Simulation summary

crystal  case  method  remark  result
am-HfO2 with a surface F concentration of 6.7 at./nm²  C atom (bonded to 2 H, C and Zn, and to Hf of the surface) of intact adsorbed ZnEt2, coverage 0.84 per nm²  r2SCAN+rVV10  one small patch, and a learned potential made the glass; the surface is metastable, as it has a lower form; a bond of the surface opens  C–H bond length 1.10 Å; length of the C–C bond 1.53 Å; C–Zn bond length 2.00 Å; C(adsorbate)-Hf(surface) bond distance 2.59 Å; vertical offset Δz from the highest non-H atom of the pre-adsorption surface -0.1 Å
α-cristobalite SiO2(101) with 4.9 single silanols per nm²  reaction O-H* + Cu(hfac)2 → O-Cu(hfac)* + Hhfac (first ligand exchange), 1.63 nm² cell  r2SCAN+rVV10  -  Cu-O bond length of the newly formed bond in the product 1.78 Å